gaseous [BH2(NEtMe)]2
functional: PBE0-D3(BJ)
d(B-H), centre to ligand: 1.207 Å
d(B-N), centre to ligand: 1.596 Å
intrinsic atomic orbital charge on the central B: -0.11 e
QTAIM charge on the central B: 1.97 e
M···M distance (M = central atom): 2.172 Å